Calculated properties

Formula & System & Theory & Cu–O distance for the bond formed in the reaction, in the product [Å] \\
\hline
hydroxylated α-Al2O3(0001), with 15.3 bridging OH per nm² & reaction O-H* + Cu(dmap)2 → O-Cu(dmap)* + Hdmap (first ligand exchange; dmap = 1-dimethylamino-2-propoxo), 1.37 nm² cell & r2SCAN+rVV10 & 1.93 \\